First-principles data

When a neutral missing Fr atom in Fr₂SiCl₆ in Fm3̄m, #225 (36-atom cell) is calculated with PBEsol, the net spin moment of the cell is 0.997 μB and the largest spin moment on one atom is 0.038 μB.